hydroxylated monoclinic HfO2(-111) surface (2.3 terminal OH/nm², 2.3 bridging OH/nm²), I atom (bonded to Ti, and to Hf of the surface; one of 3 alike) of intact adsorbed TiI4, surface concentration Γ = 0.76 nm⁻² by r2SCAN on r2SCAN+rVV10 geometries (remark: a bond of the surface opens) → Bader charge of I (ground state) -0.49 e, Bader charge of I (with the core hole, counting its charge) 0.09 e, adsorbate's gain of Bader electrons with the core hole (which overstates the charge transfer) 0.21, range of the initial-state I 3d5/2 shifts over the like atoms (highest less lowest) 0.18 eV
uncovered (110) face of tungsten, I atom (in I3Ti; bonded to Ti, and to 3 W of the surface; one of 2 alike) of reacted TiI4 (split into I3Ti (on W) and I (on W)), surface concentration Γ = 0.88 nm⁻² by r2SCAN on r2SCAN+rVV10 geometries (remark: other products may be lower) → Bader charge of I (ground state) -0.48 e, Bader charge of I (with the core hole, counting its charge) -0.12 e, adsorbate's gain of Bader electrons with the core hole (which overstates the charge transfer) 0.75